* Ge4SnSiN8 [R3m], neutral Ge vacancy (4-fold site), 28-atom cell, from the pure elements: GGA-PBEsol formation enthalpy 8.3 eV
* scandium indium nitride (Sc$_3$InN$_4$) [#139], neutral point defect V$_{\mathrm{N}}$ (next to 2 In and 4 Sc), 32-atom cell, from the pure elements: r²SCAN formation enthalpy 2.7 eV
* cadmium mercury zinc telluride (Cd$_2$HgZnTe$_4$) [#156], neutral point defect Cd$_{\mathrm{Zn}}$, 32-atom cell, from the pure elements: PET-MAD-S 1.6+D3(BJ) (machine-learned potential) formation enthalpy -0.1 eV
* Si3Ge5 [Pmm2], neutral Ge vacancy (site 2 of 4), under +0.75% of biaxial strain in the (100) plane ({110} on the underlying cubic axes), 32-atom cell, Ge-rich: SCAN (remark: doubtful: it includes the strain energy of another functional's geometry) formation enthalpy 3.2 eV
* zinc silicate-II, neutral point defect Cu$_{\mathrm{i}}$, 28-atom cell, from the pure elements: GGA-PBE formation enthalpy 3.9 eV
* sodium silver selenide (NaAgSe) [#129], neutral point defect Li$_{\mathrm{i}}$, 24-atom cell, from the pure elements: PET-MAD-S 1.6 (machine-learned potential) formation enthalpy -0.3 eV
* tungsten molybdenum nitride (WMoN$_2$) [#156], neutral point defect Mo$_{\mathrm{W}}$, 36-atom cell, from the pure elements: PET-OMat-S (machine-learned potential) formation enthalpy -0.2 eV
* magnesium copper oxide (MgCu$_2$O$_4$) [#15], neutral point defect V$_{\mathrm{Mg}}$, 28-atom cell, from the pure elements: GGA-PBE formation enthalpy 8.4 eV
* orthorhombic silicon diselenide [#72], neutral point defect Se$_{\mathrm{Si}}$, 36-atom cell, Si-rich: r²SCAN+D4 (remark: doubtful: it includes the strain energy of another functional's geometry) formation enthalpy 3.9 eV
* TiTaRu2 [P4/mmm], neutral Ta vacancy, 32-atom cell, from the pure elements: GGA-PBE formation enthalpy 1.0 eV
* barium tin sulfide (Ba$_3$SnS$_5$) [#140], neutral point defect V$_{\mathrm{Ba}}$ (8-fold site), 36-atom cell, from the pure elements: GGA-PBEsol formation enthalpy 6.0 eV
* GaAlPAs [Pmm2], neutral As vacancy, 32-atom cell, from the pure elements: r²SCAN formation enthalpy 4.0 eV
* Sn3SiO8 [Cmmm], neutral O vacancy (next to 1 Si), 24-atom cell, from the pure elements: r²SCAN (remark: doubtful: it includes the strain energy of another functional's geometry) formation enthalpy 4.3 eV
* D024 HfPd3 [P63/mmc], neutral Hf vacancy (site 1 of 2), 32-atom cell, Hf-rich: MACE-MPA-0 (machine-learned potential) formation enthalpy 4.1 eV
* gallium aluminum oxide (GaAlO$_3$) [#161], neutral point defect V$_{\mathrm{O}}$, 40-atom cell, from the pure elements: MACE-MPA-0 (machine-learned potential) formation enthalpy 5.9 eV
* NaMnO2 [P2/c], neutral Mn vacancy, 32-atom cell, from the pure elements: vdW-DF2 (remark: doubtful: it includes the strain energy of another functional's geometry) formation enthalpy 4.8 eV